Calculated properties

1. a-In–Ga–Zn–O with cation ratio In:Ga:Zn = 1:3:6, Zn atom (neighbours O at 1.89 and 1.90 Å; nearest metal Zn at 2.63 Å; 1.75 Å from the defect) with the most spin in its sphere at an O vacancy holding one H (charge 0; as H on metal; the missing O was bonded to 1 Ga and 3 Zn; nearest metals Zn at 1.6 Å, Zn at 1.7 Å, Zn at 1.8 Å, Zn at 3.5 Å and Zn at 3.5 Å): HSE06 on r2SCAN geometries (remark: not checked against measurements; a learned potential made the glass; the isotropic part lacks core polarization; this form is never the stable one in HSE06) ⁶⁷Zn isotropic hyperfine parameter A_iso 474 MHz, smallest-magnitude principal value of the ⁶⁷Zn hyperfine tensor 461 MHz, ⁶⁷Zn HFC tensor principal value of intermediate magnitude 465 MHz, ⁶⁷Zn hyperfine tensor eigenvalue of greatest magnitude 496 MHz
2. α-quartz silicon dioxide in P3_221, trigonal, carbon dopant on a silicon site complexed with an oxygen self-interstitial, charge 0, atom: Si with 4 O at 1.61 to 1.66 Å, 2.7 Å from the defect: PBEsol ΔSCF on r2SCAN geometries (remark: such values missed their lab check; the frozen core may make Si's shifts 10 to 20% too large) Si 2p core-electron binding energy shift (ΔCEBE) relative to the pristine lattice 0.26 eV
3. silicon (Si) in Fd-3m, cubic, cleavage fracture on a (111) plane decorated with N_Si substitutional defects, 1.95 N atoms/nm² (1 per 4 primitive surface cells), charge-neutral supercell, cleaved between atomic layers 2.36 Å apart: r²SCAN rigid decohesion energy at an opening of 2.2 Å 2.958 J/m2, rigid separation energy in the large-separation limit 3.102 J/m2
4. Rh(111) with 1.0 Br per nm² on its terrace, etch step *Rh + *Br → RhBr(g) (the Rh is an adatom, and takes Br from the terrace), 0.99 nm² cell: rev-vdW-DF2//r2SCAN+rVV10 (remark: not checked against measurements; its electronic state is in doubt; r2SCAN+rVV10's magnetism here may be an artefact; the open-shell product is less sure) ΔEr for forming the separated products 4.45 eV, desorption energy of the volatile product 4.48 eV